DFT results

[harmonic transition-state theory on rev-vdW-DF2] Mo(CH2CHCH2)(CO)(ads) → Mo(CO)(ads) + CH2CHCH2(ads) on Mo(110) (remark: this method missed its lab check on barriers): log10 of the forward rate constant in s⁻¹ (200 °C) = 6.5, log10 of the forward rate constant in s⁻¹ (300 °C) = 7.6, log10 of the forward rate constant in s⁻¹ (400 °C) = 8.4, log10 of the backward rate constant in s⁻¹ (300 °C, per site at unit coverages) = 9.6